CsFeO2 [P63mc], element: Fe / r2SCAN, calibrated / isomer shift of ⁵⁷Fe 0.35 mm/s
Fe2VO5 [C2/c], element: Fe / r2SCAN, calibrated / isomer shift of ⁵⁷Fe 0.73 mm/s
Cd3Fe(SO4)4 [Pm], element: Fe / r2SCAN, calibrated / isomer shift of ⁵⁷Fe 1.30 mm/s
Ba2FeTiO6 [R-3m], element: Fe / r2SCAN, calibrated / isomer shift of ⁵⁷Fe 0.09 mm/s